Simulation summary

CSnTi2 MAX phase [No. 194], geometry optimized at the r²SCAN level
functional: LAK
resistivity–mean free path product for transport along a, constant-λ approximation: 10.3 ×10⁻¹⁶ Ω m²
(ρ₀λ)_c, constant mean free path: 26.8 ×10⁻¹⁶ Ω m²
ρ0λ from the directionally averaged conductivity in the constant-mean-free-path approximation: 13.0 ×10⁻¹⁶ Ω m²

CrB-type AlHf, r2SCAN-relaxed structure, a < c < b
functional: PBEsol
resistivity–mean free path product for transport along a, constant-λ approximation: 7.09 ×10⁻¹⁶ Ω m²
ρ₀λ product along b (constant mean free path approximation): 21.6 ×10⁻¹⁶ Ω m²
(ρ₀λ)_c, constant mean free path: 20.2 ×10⁻¹⁶ Ω m²
ρ0λ from the directionally averaged conductivity in the constant-mean-free-path approximation: 12.7 ×10⁻¹⁶ Ω m²

fluorite-type Al2Pt, geometry optimized at the r²SCAN level
functional: r2SCAN
ρ₀λ figure of merit in the constant-mean-free-path approximation: 8.19 ×10⁻¹⁶ Ω m²

Al12W [No. 204], geometry optimized at the r²SCAN level
functional: r2SCAN
ρ₀λ figure of merit in the constant-mean-free-path approximation: 22.6 ×10⁻¹⁶ Ω m²